At the PET-OMAD-S (machine-learned potential) level, Hg2Zn4S3Te3 (P3m1, trigonal) shows a lowest Γ-point phonon frequency excluding acoustic modes (imaginary reported as negative) of 12.21 cm^-1.
According to PET-OMat-S (machine-learned potential), NaAg2Cl3 (I4/mmm, tetragonal) has a formation enthalpy of -1.03 eV/atom.
According to HSE12s+SOC, Zr2Se (P4/nmm, tetragonal) has a calculated band gap of 0.00 eV.
According to DFT-r2SCAN, LaAuCdGe2 (I-4m2, tetragonal) has a ρλ product along [001] of 9.203 10⁻¹⁶ Ω m².